{"compound": "B2 RuTi", "space_group": "Pm-3m", "method": "DFT (PBEsol)", "a-axis length [Å]": 3.047, "mass per unit volume [g/cc]": 8.746, "nearest-neighbor distance averaged over all atoms [Å]": 2.638, "minimum interatomic distance [Å]": 2.638, "measured": "a = 3.067 Å (B2)"}
{"compound": "InGaMgO4", "space_group": "R3m, #160", "system": "Cd dopant on an In site, sublattice concentration 1/4", "method": "r2SCAN+rVV10", "remark": "doubtful: it includes the strain energy of another functional's geometry", "substitution energy [eV]": 3.3}
{"compound": "antifluorite Li2Te", "method": "HSE06@PBE", "calculated minimum direct band gap [eV]": 3.889}
{"compound": "CrTiS4", "space_group": "Cmmm, #65", "system": "neutral missing Cr atom, 24-atom simulation cell", "method": "DFT (PBE)", "mean radial shift ⟨Δr⟩ of the defect's first neighbours (negative if inward) [Å]": 0.104, "displacement d_max of the most displaced host atom [Å]": 0.184}
{"compound": "SiC", "space_group": "P-6m2", "system": "sheet, 2 layers", "method": "DFT-LDA", "remark": "doubtful", "VBM depth below vacuum [eV]": 5.0, "measured": "SiC (cubic, F-43m): ionisation energy = 7 eV (photoemission threshold)"}
{"compound": "ordered Mg0.5Hg0.5In2S4", "space_group": "F-43m, #216", "method": "r2SCAN+rVV10", "calculated largest energy gap near the Fermi level [eV]": 1.357, "calculated HOMO-LUMO gap [eV]": 1.357}
{"compound": "Ca2N", "space_group": "R-3m, #166", "system": "(11-20) face, 8.9-Å-thick slab", "method": "r2SCAN+rVV10", "DOS near EF (about ±0.2 eV) [states/eV per atom]": 0.321}
{"compound": "LaAsO4", "space_group": "I41/amd, #141", "method": "DFT (PBE)", "a-axis length [Å]": 7.472, "lattice constant c [Å]": 6.616, "mass per unit volume [g/cc]": 4.996, "nearest-neighbor distance averaged over all atoms [Å]": 1.849, "average bond length from La to its 8 closest atoms [Å]": 2.523}
{"compound": "RuCo6", "space_group": "C2/m, #12", "system": "(1 0 0) face, 3.9-Å-thick slab", "method": "DFT (PBEsol)", "work function [eV]": 4.6}
{"compound": "ordered AlP0.6As0.4", "space_group": "Imm2, #44", "system": "(1 0 0) face, 7.9-Å-thick slab", "method": "HSE06@PBE", "calculated band gap [eV]": 2.0}
{"compound": "AuTl2", "space_group": "I4/mcm, #140", "system": "(1 0 1) face, 6.7-Å-thick slab", "method": "DFT (PBEsol)", "nearest-neighbor distance averaged over all atoms [Å]": 2.837, "geometric slab thickness excluding atomic radii [Å]": 5.275, "minimum interatomic distance [Å]": 2.775}
{"compound": "SnGeSiN4", "space_group": "P21/m", "system": "(010) surface, 7.9 Å film", "method": "DFT (PBE)", "surface energy per unit area [J m⁻²]": 1.7}